Calculated properties

Task: estimate the SCAN result for S<sub>N</sub> in Ti<sub>4</sub>C<sub>3</sub>N (space group Pm-3m, No. 221) (1 in 4) (remark: doubtful: it includes the strain energy of another functional's geometry).
Answer: ΔE<sub>sub</sub> 2.33 eV

Q: What does BLYP give for Sb<sub>P</sub> in cristobalite-type PNO (space group I2<sub>1</sub>2<sub>1</sub>2<sub>1</sub>, No. 24) (1 in 12) (remark: doubtful: it includes the strain energy of another functional's geometry)?
A: The ΔE<sub>sub</sub> is 3.81 eV.

Task: estimate the LDA result for Cd substituting for In (14-fold site) in Y5AgIn4 (space group P4/mmm) (1 in 16) (remark: doubtful: it includes the strain energy of another functional's geometry).
Answer: ΔE<sub>sub</sub> 0.39 eV

Task: estimate the PET-OMAD-S+D3(BJ) (machine-learned potential) result for Pb<sub>Ge</sub> in orthorhombic perovskite zinc metagermanate (1 in 8).
Answer: ΔE<sub>sub</sub> 3.54 eV

Q: What does BLYP give for Sb<sub>Ge</sub> (site 6 of 8) in SnGe<sub>2</sub> (space group Cm, No. 8) (1 in 24) (remark: doubtful: it includes the strain energy of another functional's geometry)?
A: The ΔE<sub>sub</sub> is 0.28 eV.

Task: estimate the PBEsol result for C<sub>N</sub> (next to 6 Ta) in Ta<sub>2</sub>VN<sub>3</sub> (space group P-6m2, No. 187) (1 in 12).
Answer: ΔE<sub>sub</sub> 2.10 eV

Q: What does vdW-DF-cx give for Ga<sub>Pb</sub> (site 1 of 2) in Pb<sub>2</sub>HfSnO<sub>6</sub> (space group R3, No. 146) (1 in 6) (remark: doubtful: it includes the strain energy of another functional's geometry)?
A: The ΔE<sub>sub</sub> is 1.41 eV.

Q: What does optB88-vdW give for Fe<sub>Ir</sub> (site 1 of 3) in Ir<sub>5</sub>Al (space group Cmmm, No. 65) (1 in 30) (remark: doubtful: it includes the strain energy of another functional's geometry)?
A: The ΔE<sub>sub</sub> is 0.21 eV.

Q: What does N12 give for Ru<sub>Se</sub> (site 3 of 3) in hafnium triselenide (space group P2<sub>1</sub>/m, No. 11) (1 in 24) (remark: doubtful: it includes the strain energy of another functional's geometry)?
A: The ΔE<sub>sub</sub> is 3.86 eV.

Q: What does PBEsol give for Te<sub>Ge</sub> in cubic indium digermanate (1 in 8)?
A: The ΔE<sub>sub</sub> is 3.27 eV.

Q: What does PBEsol give for Bi substituting for Si in IrPtSi (space group F-43m) (1 in 8)?
A: The ΔE<sub>sub</sub> is 4.55 eV.

Task: estimate the vdW-DF-cx result for Te<sub>Bi</sub> in ullmannite-type IrBiSe (1 in 8) (remark: doubtful: it includes the strain energy of another functional's geometry).
Answer: ΔE<sub>sub</sub> 0.06 eV

Q: What does r2SCAN give for Ge substituting for Ga in Zr6CuGa2 (space group P31m) (1 in 12)?
A: The ΔE<sub>sub</sub> is -0.70 eV.

Q: What does r2SCAN give for Mg substituting for In in Sr2Au4InSn3 (space group P-4m2) (1 in 4)?
A: The ΔE<sub>sub</sub> is -0.43 eV.

Q: What does PET-OMAD-S (machine-learned potential) give for Se<sub>Cd</sub> in stannite-type Cu<sub>2</sub>CdSnTe<sub>4</sub> (1 in 4)?
A: The ΔE<sub>sub</sub> is 1.70 eV.

Q: What does PBEsol give for Cd<sub>Ge</sub> (5-fold site) in CaGe<sub>2</sub>O<sub>5</sub> (space group Pbam, No. 55) (1 in 8)?
A: The ΔE<sub>sub</sub> is 5.10 eV.

Task: estimate the PET-MAD-S 1.6 (machine-learned potential) result for Pd<sub>Pt</sub> in skutterudite BaPt<sub>4</sub>Ge<sub>12</sub> (1 in 8).
Answer: ΔE<sub>sub</sub> 0.58 eV

Task: estimate the r2SCAN result for Fe substituting for Ru (site 1 of 2) in Ba4Ru3O10 (space group Cmce) (1 in 6).
Answer: ΔE<sub>sub</sub> -0.98 eV

Task: estimate the PBEsol result for Hf substituting for Ti in TiVMo2O6 (space group R3) (1 in 4) (remark: doubtful: two programs disagree under PBEsol).
Answer: ΔE<sub>sub</sub> -0.01 eV

Task: estimate the PET-OMat-S+D3(BJ) (machine-learned potential) result for Hg substituting for In in Sc2InN3 (space group P2/m) (1 in 4).
Answer: ΔE<sub>sub</sub> 3.10 eV

Task: estimate the PBEsol result for Co<sub>V</sub> in Zr<sub>3</sub>VN<sub>4</sub> (space group R-3m, No. 166) (1 in 4) (remark: doubtful).
Answer: ΔE<sub>sub</sub> 2.61 eV

Task: estimate the vdW-DF-cx result for O<sub>N</sub> (site 1 of 2) in In<sub>4</sub>N<sub>2</sub>PAs (space group P1, No. 1) (1 in 8) (remark: doubtful: it includes the strain energy of another functional's geometry).
Answer: ΔE<sub>sub</sub> -2.21 eV

Q: What does optB88-vdW give for Ga<sub>Al</sub> (next to 10 Al and 2 Ni) in nickel trialuminide (space group Pmmm, No. 47) (1 in 24) (remark: doubtful: it includes the strain energy of another functional's geometry)?
A: The ΔE<sub>sub</sub> is 0.23 eV.

Task: estimate the r2SCAN+SOC result for Zr<sub>Nb</sub> in NbMoRu<sub>6</sub> (space group P4/mmm, No. 123) (1 in 4) (remark: doubtful: it includes the strain energy of another functional's geometry).
Answer: ΔE<sub>sub</sub> -0.09 eV